Computed values

the gas-phase reaction Si(tBu)F3 → SiHF3 + Me2C=CH2 by transition-state theory on PBE0-D3(BJ) (remark: not checked against measurements) → base-10 logarithm of the high-pressure limiting rate constant (in s⁻¹) at 200 °C -23.6, base-10 logarithm of the high-pressure limiting rate constant (in s⁻¹) at 300 °C -17.1, base-10 logarithm of the high-pressure limiting rate constant (in s⁻¹) at 400 °C -12.6